Simulation summary

## BeGeAsP (Cc)
DFT (r2SCAN) results
elastic tensor component C$_{44}$: 77.7 GPa
elastic tensor component C$_{55}$: 77.7 GPa
elastic tensor component C$_{66}$: 47.8 GPa
elastic tensor component C$_{15}$: 0.3 GPa
elastic tensor component C$_{25}$: -0.3 GPa
elastic tensor component C$_{35}$: -0.6 GPa

## SrTa$_3$Se$_6$ (P6$_3$/mcm)
r²SCAN+rVV10 results
calculated band gap: 0.00 eV

## CsRbPuBr$_6$ (P-31c)
r²SCAN+rVV10 results
effective density of states in the valence band at 300 K: 2.8e+20 per cm³
spacing between the uppermost valence band and the next one of like spin: 0.02 eV
energy separation between the spin-up and spin-down valence-band maxima: 0.31 eV

## Cs$_2$RbPa$_2$O$_7$ (I4/mmm)
DFT (r2SCAN) results
plasma frequency: 1.56 eV
Fermi-surface rms average of v$_F$: 1.95 ×10⁵ m/s
figure of merit ρ$_{0λ}$: 42.5 ×10⁻¹⁶ Ω m²
ħω_p,min: 0.67 eV
ħω_p (max): 1.85 eV
ρ$_{0λ}$ along the best axis: 30.8 ×10⁻¹⁶ Ω m²

## PdPt2B2 (Cc)
DFT (r2SCAN) results
reflectivity at 450 nm: 48 %
reflectivity at 550 nm: 51 %
reflectivity at 633 nm: 49 %
reflectivity at 650 nm: 49 %

## PdAu$_6$Al$_2$ (C2/m)
DFT (r2SCAN) results
CIELAB lightness: 83
a* (CIELAB colour): 3
CIELAB b* (+ yellow, − blue): 8
metric chroma C*$_{ab}$: 9

## La$_5$AgTe$_8$ (I-4)
r²SCAN+rVV10 shifted to the HSE06 gap results
calculated onset energy in excess of the band gap E$_g$: 0.19 eV
E$_{onset}$ (direct absorption, α = 10/μm): 2.09 eV
direct contribution to the absorption coefficient at 589 nm: 11 per μm
ideal PCE at 0.5 μm absorber thickness (direct transitions only): 25.9 %

## ScVRu2 (Fm-3m)
DFT (r2SCAN) results
3d orbital population per Sc atom (occupied states): 1.9
mean energy of the filled scandium 3d states measured from the Fermi level: -2.89 eV
3d orbital population per V atom (occupied states): 3.7
mean energy of the filled vanadium 3d states measured from the Fermi level: -2.58 eV
4d orbital population per Ru atom (occupied states): 7.4
mean energy of the filled ruthenium 4d states measured from the Fermi level: -2.95 eV

## K2Pt(H2O2)(CN)4 (C2/c)
DFT (r2SCAN) results
elastic tensor component C$_{11}$: 39.7 GPa
elastic tensor component C$_{12}$: 19.8 GPa
elastic tensor component C$_{13}$: 10.3 GPa
elastic tensor component C$_{22}$: 43.8 GPa
elastic tensor component C$_{23}$: 14.4 GPa
elastic tensor component C$_{33}$: 18.7 GPa

## AgAsOF$_4$ (P2$_1$/c)
DFT (r2SCAN) results
closest As–F contact distance: 1.74 angstrom
closest As–O contact distance: 1.81 angstrom
closest Ag–O contact distance: 2.36 angstrom

## C$_{15}$H$_{15}$ClCuN$_3$ (Cmc2$_1$)
r²SCAN+rVV10 shifted to the HSE06 gap results
static refractive index n(0): 1.74
clamped-ion dielectric permittivity ε(∞): 3.03
real part of the complex refractive index at 589 nm: 1.81
zero-frequency electronic birefringence Δn(0): 0.045
Δn(589 nm): 0.022
ν$_d$: 12

## Zr$_3$O (R-3c)
DFT (r2SCAN) results
reflectivity at 450 nm: 50 %
reflectivity at 550 nm: 53 %
reflectivity at 633 nm: 54 %
reflectivity at 650 nm: 53 %

## Ti$_2$CoGe$_2$ (C2/m)
DFT (r2SCAN) results
plasma frequency: 2.67 eV
Fermi-surface rms average of v$_F$: 2.42 ×10⁵ m/s
figure of merit ρ$_{0λ}$: 18.4 ×10⁻¹⁶ Ω m²
ħω_p,min: 2.00 eV
ħω_p (max): 2.96 eV
ρ$_{0λ}$ along the best axis: 14.5 ×10⁻¹⁶ Ω m²

## SrTeS3 (P2_12_12_1)
r²SCAN+rVV10 results
DOS effective mass m$_d$* of the conduction band: 2.1 m_0
N$_C$ (300 K): 7.8e+19 per cm³
energy separation to the next conduction band: 0.00 eV
effective hole mass: 0.91 m_0
effective hole mass for density of states calculations: 1.4 m_0
effective density of states in the valence band at 300 K: 4.3e+19 per cm³

## Gd$_3$Y$_5$O$_{12}$ (P1)
DFT (r2SCAN) results
⟨V$_{Bader}$⟩(Gd): 15.2 Å3
⟨V$_{Bader}$⟩(Y): 13.0 Å3
⟨V$_{Bader}$⟩(O): 16.2 Å3

## Y$_2$Si (Pnma)
DFT (r2SCAN) results
4d orbital population per Y atom (occupied states): 2.1
mean energy of the filled yttrium 4d states measured from the Fermi level: -1.93 eV
3p orbital population per Si atom (occupied states): 3.2
mean energy of the filled silicon 3p states measured from the Fermi level: -2.35 eV

## Tl$_2$CdSnBr$_6$ (R3)
r²SCAN+rVV10 results
closest Cd–Br contact distance: 2.74 angstrom
closest Sn–Br contact distance: 2.91 angstrom
closest Tl–Br contact distance: 3.29 angstrom

## Hf$_2$WAu (P4/mmm)
DFT (r2SCAN) results
hafnium 5d density of states at the Fermi energy per eV per hafnium atom: 0.66
tungsten 5d density of states at the Fermi energy per eV per tungsten atom: 0.81
gold 5d density of states at the Fermi energy per eV per gold atom: 0.13

## ScMg4In5 (P4/mmm)
DFT (r2SCAN) results
magnetic moment per atom: 0.00 Bohr magnetons per atom

## Ca$_5$InGa$_2$ (I4/mcm)
DFT (r2SCAN) results
absolute value of eQV_zz/h at the gallium nucleus: 29.4 MHz
highest-frequency Ga NQR line: 14.9 MHz

## La2Rh4SbAs3 (P-4m2)
DFT (r2SCAN) results
plasma frequency: 3.49 eV
Fermi-surface rms average of v$_F$: 4.13 ×10⁵ m/s
figure of merit ρ$_{0λ}$: 17.7 ×10⁻¹⁶ Ω m²
ħω_p,min: 2.71 eV
ħω_p (max): 3.82 eV
ρ$_{0λ}$ along the best axis: 14.8 ×10⁻¹⁶ Ω m²

## CrVS$_3$ (P2$_1$/m)
DFT (r2SCAN) results
hydrostatic pressure coefficient of the energy gap: 1.4 meV/GPa
calculated change in band gap per unit volumetric strain: -0.09 eV
calculated direct-gap volume deformation potential a$_V$: -0.18 eV
d ln M/d ln V: 0.39
bulk modulus under hydrostatic loading: 69.0 GPa

## C8H14O6 (P21)
r²SCAN+rVV10 results
a-axis hole effective mass: 5.2 m_0
hole mass along the b-axis: 6.6 m_0

## hafnium disulfide (HfS$_2$) (R-3m)
r²SCAN+rVV10 results
hole effective mass in the ab plane: 2.4 m_0
hole effective mass along c: 0.37 m_0